Computed values

Crystal & Symmetry & System & Method & Remark & Magnetic moment [Bohr magnetons per atom] & experiment \\
\hline
Fe$_{2}$OsRuSi$_{4}$Sr$_{2}$ & C222, orthorhombic & - & DFT-LDA & not the ground state & 0.26 & - \\
AlCo$_{2}$Ge & P4/mmm, tetragonal & in the unit cell of Co$_{2}$AlSi & PBEsol+SOC & - & 0.28 & - \\
BaCoSiO6 & P312 & on the lattice of BaIrSiO6 & DFT-LDA & - & 0.28 & - \\
gamma′-Ni3Al & Pm-3m & +2% uniaxial strain along [001], other dimensions held & revTPSS & - & 0.20 & unstrained Ni3Al (Pm-3m): saturation moment per atom 0.0563 μB (magnetization measurement) \\
AgNi$_{3}$ & C2/m, monoclinic & - & HSEsol & - & 0.64 & - \\
Fe2In3 & P-3m1 & - & HSE & - & 1.00 & - \\
Ag$_{2}$EuZn$_{2}$ & I4/mmm, tetragonal & in the unit cell of CaAg$_{2}$Zn$_{2}$ & GGA-PBEsol & - & 1.42 & - \\
F$_{6}$MoV & R$\bar{3}$, rhombohedral & +2.25% strain along [11$\bar{2}$0], no Poisson relaxation & r²SCAN & - & 0.62 & - \\